LAK on r²SCAN geometries gives an O atom (bonded to 2 In and 2 Ga at 1.83 to 2.33 Å) in amorphous In-Ga-O with In:Ga = 1:2 (defect-free, quenched sample 3) (remark: such values missed their lab check; a learned potential made the glass) a ¹⁷O quadrupole coupling C_Q (eQV_zz/h) of -2.15 MHz.
LAK on r²SCAN geometries gives an O atom (bonded to 2 In and 1 Ga; 3.08 Å from the defect) at an O vacancy (charge +2; the missing O was bonded to 2 In and 1 Ga; nearest metals In at 2.0 Å, In at 2.1 Å, Ga at 2.4 Å, In at 2.9 Å and Ga at 3.4 Å) in amorphous In-Ga-O with In:Ga = 2:1 (remark: such values missed their lab check; a learned potential made the glass; includes a lasting rearrangement of the glass) a ¹⁷O quadrupole coupling C_Q (eQV_zz/h) of 5.50 MHz.
HSE06 ΔSCF on r²SCAN+rVV10 geometries gives an F atom (in F3S; bonded to S; F-S 1.60 Å) of reacted SF4 (split into F3S (on O) and F (on Al)) on bare (0001) surface of α-Al2O3 (coverage 0.73 per nm²) (remark: its lab check passed, but had no case like this; other products may be lower) a F 1s BE (vs. E_vac of the adsorbate-free surface, one-point calibration to experiment) of 692.07 eV.
HSE06 predicts that Ga_i at the a-SiO2/a-InGaZnO4 interface (model no. 2) (0.5 Å into the amorphous InGaZnO4 from interface 2, bonded to 5 O at charge +3, bonded to 1 In + 3 O at charge +1) (remark: one site in one model; a metastable level; the glass itself may hold the carrier; includes a wider rearrangement of the stack; the defect moves or rebonds away from this site; not converged with the cell's size; this method missed its lab check; includes rebonding) has a vertical CTL (+2 → +1) referenced to the VBM of a-InGaZnO4 of 3.14 eV, an energy gained by relaxing the defect in charge state +1 from the geometry of charge state +2 of 1.28 eV, a vertical CTL (+1 → +2) referenced to the VBM of a-InGaZnO4 of 0.13 eV, an energy gained by relaxing the defect in charge state +2 from the geometry of charge state +1 of 1.73 eV and a ΔQ (+2/+1) of 23.4 amu^½ Å.
r2SCAN predicts that an H atom (of a hydroxyl; nearest O at 0.972 and 2.27 Å; its O has In at 2.22 Å (which has 6 O), In at 2.29 Å (5 O), In at 2.40 Å (6 O)) at interstitial H (charge -1; as a hydroxyl; nearest metals Zn at 2.6 Å, In at 2.6 Å, In at 2.7 Å, In at 2.8 Å and In at 2.8 Å) in amorphous In-Zn-O with In:Zn = 5:1 (remark: such values missed their lab check, which had only other elements; a learned potential made the glass; it may ionize in a larger cell; metals trap two of the electrons, and in HSE06 such forms are almost never as stable as charge +1; includes a lasting rearrangement of the glass) has a quadrupolar coupling C_Q(²H) of 0.278 MHz and an asymmetry ηQ of the quadrupole coupling tensor of 0.02.
PBEsol ΔSCF on r²SCAN+rVV10 geometries gives a C atom (in C10H24N3W; bonded to N and 3 C; C-N 1.44 Å, C-C 1.53 to 1.54 Å) of the adsorbed product of the step O-H* + W(NtBu)2(NMe2)2 → O-W(NtBu)2(NMe2)* + HNMe2 on hydroxylated (-111) surface of monoclinic HfO2 with 2.3 terminal and 2.3 bridging OH groups per nm² (coverage 0.76 per nm²) (remark: not checked against measurements; the product may have lower forms) a core-level C 1s binding-energy shift (relative to C bonded to N and 3 C in gaseous W(NtBu)2(NMe2)2) of 0.16 eV.
rev-vdW-DF2 predicts that MoH2Cp2 adsorbed on Mo(111) (remark: an adsorbate's ring lies on the surface, and has nearly left its metal; some starts fell apart, so it may be short-lived) has a change in zero-point energy upon adsorption of -0.22 eV, a net Bader charge of the adsorbate of -1.81 e and a work function change upon adsorption at one adsorbate per 1.55 nm² of -0.57 eV.
RPBE on r²SCAN+rVV10 geometries predicts that the Mo/o-HfO2/Mo stack in short circuit ((001)-oriented Pca2_1 film, (110)-oriented metal) (8 cation planes thick, bcc Mo strained to fit the film, abrupt single-domain model, polarization counted from cubic fluorite, with 1/2 O added and 1/2 H added for each outermost cation at its top interface, polarized toward the top interface) (remark: not checked against measurements) has an out-of-plane electric field E_film (negative if opposed to the polarization P) of -0.6 MV/cm.
binary-encounter-Bethe (BEB) theory on G0W0 levels//ωB97X-D3(BJ) gives gaseous MoCp2Me2 (name: bis(cyclopentadienyl)dimethylmolybdenum) (remark: not checked against measurements) a Maxwellian electron-impact ionization rate coefficient at Te = 2 eV of 2.9e-15 m³/s, a Maxwellian electron-impact ionization rate coefficient at Te = 3 eV of 1.5e-14 m³/s, a Maxwellian electron-impact ionization rate coefficient at Te = 5 eV of 7.4e-14 m³/s and a Maxwellian electron-impact ionization rate coefficient at Te = 10 eV of 3.2e-13 m³/s.
r²SCAN+rVV10//rev-vdW-DF2 gives *N2O → *NO + *N on PF3*-precovered Ru(0001), 2.9 PF3* nm⁻² (1.02 nm² cell) (remark: not checked against measurements) an energy of reaction with all species adsorbed separately of -2.18 eV.
r2SCAN gives an O atom (bonded to 1 In, 1 Ga and 2 Zn; 3.30 Å from the defect) at an O vacancy (charge 0; the missing O was bonded to 3 In and 1 Zn; nearest metals Zn at 1.5 Å, In at 2.1 Å, In at 2.1 Å, In at 2.6 Å and In at 3.5 Å) in amorphous oxide with a metal composition of In:Ga:Zn = 2:1:1 (remark: such values missed their lab check; a learned potential made the glass; it may ionize in a larger cell) a ¹⁷O quadrupole coupling C_Q (eQV_zz/h) of 2.90 MHz and an asymmetry ηQ of the quadrupole coupling tensor of 0.78.
PBEsol at r²SCAN's lattice predicts that a defect pair of a P-for-Ge substitution and a F interstitial defect in zinc-blende SiGe (an ordered alloy, charge 0, C3v symmetry, local vibrational mode: the highest of 5, mainly a stretch of Si-F) has a harmonic wavenumber for a supercell of 64 lattice sites with single-k-point sampling of 438 cm-1.
LAK on r²SCAN geometries predicts that an In atom (bonded to 6 O; 3.96 Å from the defect) at two interstitial H from a split H2 (charge 0; as one H on metal and a hydroxyl; the metals nearest to either H are Zn at 1.6 Å, In at 2.7 Å, In at 2.8 Å, Zn at 2.8 Å and In at 3.1 Å) in amorphous oxide with a metal composition of In:Ga:Zn = 2:1:2 (remark: such values missed their lab check, which had only other elements; a learned potential made the glass) has a ¹¹⁵In quadrupole coupling C_Q (eQV_zz/h) of -163 MHz.
HSE06 gives B on O's site in Zn2SnO4 in P4122 (on the 8d site with 2 Zn + 2 Sn neighbours at a mean 2.11 Å) (remark: a lower state may be missing; an unsure finite-size correction; the host's gap may be too narrow) an E(+3/+5) - E_VBM of 1.49 eV and an E_CBM - E(+3/+5) of 1.82 eV.
r²SCAN on r²SCAN+rVV10 geometries predicts that a Si atom (in ClH2Si; bonded to 2 H and Cl, and to F of the surface) of reacted SiH2Cl2 (split into ClH2Si (on Al and F) and Cl (on Al)) on AlN(0001) with 0.75 F per top-layer Al atom (coverage 1.00 per nm²) (remark: the slab has an unscreened polarization field; other products may be lower) has a ground-state q_Bader(Si) of 2.81 e, a final-state partial charge on Si from Bader analysis, including the charge of the core hole of 2.18 e and a Bader electrons gained by the adsorbate upon core-hole creation (overestimates the charge transfer) of 0.25.
r²SCAN+rVV10 gives Te-for-S substitution in a suspended 2H Janus WSSe monolayer (remark: not checked against measurements) a neutral formation energy referenced to solid Te and α-S of 1.20 eV.
harmonic transition-state theory on rev-vdW-DF2 predicts that the reaction CH3CCC* → CH2CCC* + H* on Co/Si-terminated CoSi2(110) (remark: this method missed its lab check on barriers) has a log10(k1/s⁻¹), forward step, T = 200 °C of 6.9, a log10(k1/s⁻¹), forward step, T = 300 °C of 7.9, a log10(k1/s⁻¹), forward step, T = 400 °C of 8.6 and a log₁₀(k_−1/s⁻¹), reverse step, per site with θ = 1 for each reacting adsorbate, T = 300 °C of 10.4.
HSE06 on r²SCAN geometries gives an O atom (bonded to 1 In and 3 Zn; 3.01 Å from the defect) at an O vacancy holding two H (charge +2; as one H on metal and a hydroxyl; the missing O was bonded to 4 Zn; nearest metals Zn at 1.9 Å, Zn at 2.0 Å, Zn at 2.2 Å, Zn at 2.4 Å and Zn at 2.7 Å) in amorphous In-Zn oxide (In:Zn = 1:5) (remark: such values missed their lab check; a learned potential made the glass) a ¹⁷O quadrupole coupling C_Q (eQV_zz/h) of 1.12 MHz.
HSE06-D3(BJ)//r²SCAN+rVV10 with a ωB97M-V cluster correction gives the reaction SnH4(g) + H* → SnH3* + H2(g) (exchange with a surface group; the two bonds swap partners) at a surface Ge atom on Ge(001)-(2×1)-H surface (2.56 nm² cell) (remark: not checked against measurements) a ΔE‡ (from the adsorbed state) of 2.05 eV, a transition state energy with respect to the isolated reactants of 1.69 eV, an energy barrier of the reverse surface reaction, from adsorbed products of 2.39 eV and an overall energy barrier including desorption (largest rise from any state to a later one) of 2.05 eV.
transition-state theory with Eckart tunneling on ωB97M-V//ωB97X-D3(BJ) gives the SiH2I + GeH3I abstraction channel of the gas-phase SiH2I2 + GeH3 reaction a log10 of the high-pressure-limit rate constant (cm³ molecule⁻¹ s⁻¹) at 100 °C of -17.5, a log10 of the high-pressure-limit rate constant (cm³ molecule⁻¹ s⁻¹) at 200 °C of -16.5, a log10 of the high-pressure-limit rate constant (cm³ molecule⁻¹ s⁻¹) at 300 °C of -15.9 and a log10 of the high-pressure-limit rate constant (cm³ molecule⁻¹ s⁻¹) at 400 °C of -15.4.
PBEsol predicts that the band of the antisymmetric C-H stretch of CH3 bonded to N (the higher in wavenumber of 2 such; 5 modes per cell) at the reacting site after the step Mg-O-H* + Hf(NMe2)4 → Mg-O-Hf(NMe2)3* + HNMe2 (earlier: MgCp2 binds at O-H and loses Cp as CpH, then H2O replaces the grafted group's Cp with OH, releasing CpH) on hydroxylated α-cristobalite SiO2(101) (single silanols, 4.9 OH/nm²) (1.6 nm² cell) (remark: the product may have lower forms) has an average length of the stretching bonds of 1.105 Å.
rev-vdW-DF2 predicts that the reaction Rh(cod)(Cp)* + O* → Rh(cyclo[CCH2CH2CHCHCH2CH2CH])(Cp)* + OH* on Rh(211) precovered with 7.9 O per nm² (1.78 nm² cell, cod: 1,5-cyclooctadiene) (remark: this method missed its lab check on clean surfaces' barriers; the barrier may be too high, as the path starts above the reactants' lowest state; the surface itself rearranges; the layer rearranges into a higher form than its reference, and a lower one may exist; the clean surface's cell may differ in width) has a transition-state energy relative to that on the clean surface, both referenced to the gas phase of 3.83 eV.
r2SCAN gives low-density amorphous InGaZnO4 (mass density 5.53 g/cm³) containing an H_i defect (charge +1, as a hydroxyl whose O is bonded to Ga at 1.95 Å, Zn at 1.98 Å, with the next O 1.64 Å from H) (remark: a learned potential made the glass; this method's wavenumbers just missed their lab check) a harmonic O-H stretching frequency of 3004 cm-1, an O-H bond length of 1.002 Å and a net atomic charge of H from Bader analysis of 0.61 e.
LAK on r²SCAN geometries predicts that an O atom (bonded to 2 Ga and 1 Zn; to 2 Ga and 2 Zn without the defect; 2.62 Å from the defect) at an O vacancy holding one H (charge -1; as H on metal; the missing O was bonded to 1 In, 1 Ga and 2 Zn; nearest metals Zn at 1.9 Å, Zn at 2.0 Å, Ga at 2.2 Å, In at 2.2 Å and Ga at 3.4 Å) in amorphous oxide with a metal composition of In:Ga:Zn = 1:4:1 (remark: such values missed their lab check; a learned potential made the glass; metals trap two of the electrons, and in HSE06 such forms are almost never as stable as charge +1; includes a lasting rearrangement of the glass) has a ¹⁷O quadrupole coupling C_Q (eQV_zz/h) of 4.80 MHz.